Calculated properties

According to r²SCAN, a neutral N vacancy in Ta2N3 (P-4m2) (N-rich) has a defect formation enthalpy ΔHf of 2.30 eV.